crystal & space group & theory & unscreened free-carrier plasma energy ħω_p [eV] & lowest unscreened intraband plasma energy over electric-field directions [eV] & lowest plasmon excitation energy [eV] & opaque-surface solar absorptance α$_{sol}$ [%] & daylight transmittance of a 10 nm film [%] & spectral extent of optical hyperbolicity [eV] \\
\hline
InPrRh & P$\bar{6}$2m & r2SCAN & 3.35 & 2.82 & 12.74 & 41 & 23 & 0.00 \\